Calculated properties

Na2MnGeO4 (space group Pc) | GGA-PBEsol | largest local spin magnetic moment μ_spin 4.026 μB